Simulation summary

Calculations on TlCu3Sc2S5 (space group Cmcm) (temperature: 300) with DFT-HSE06 yield a lattice thermal conductivity along c at 300 K by the Boltzmann equation in HSE06 of 0.98 W/(m K). With DFT-HSE06, we obtain for TiSiO4 (space group Cmmm) (temperature: 300, grain: 20) a lattice thermal conductivity along c at 300 K by the Boltzmann equation in HSE06 of 36.03 W/(m K).